Q: What does LAK on r2SCAN geometries give for a Zn atom (bonded to 4 O; 2.40 Å from the defect) at an O vacancy holding two H (charge +2; as one H on metal and a hydroxyl; the missing O was bonded to 3 Ga; nearest metals Ga at 1.6 Å, Ga at 2.1 Å, Ga at 2.7 Å, Ga at 2.9 Å and In at 3.4 Å) in melt-quenched amorphous InGaZnO4 (quench rate 3 K/ps) (remark: such values missed their lab check; a learned potential made the glass; includes a lasting rearrangement of the glass; the sign means little, as η is near 1)?
A: The nuclear quadrupole coupling constant C_Q of ⁶⁷Zn is -22.6 MHz.

Task: estimate the r2SCAN+rVV10 result for the etch step (*O)3SiF + HF(g) → (*O)2SiF2 + *OH (HF breaking the Si-O back bond, with a neighbouring group of the surface as the proton's relay) on hydroxylated low-cristobalite SiO2(101) with 4.9 non-geminal silanols per nm² (1.63 nm² supercell).
Answer: r(Si-F) at the TS, bond formed 1.73 angstrom, O-H distance at the transition state (a bond that the reaction forms, shorter of two) 0.98 Å, O-H distance at the transition state (a bond that the reaction forms, longer of two) 1.55 Å, fluorine-hydrogen distance in the transition-state geometry, for the bond that breaks 2.01 angstrom, oxygen-hydrogen distance in the transition-state geometry, for the bond that breaks 1.04 angstrom and silicon-oxygen distance in the transition-state geometry, for the bond that breaks 1.71 angstrom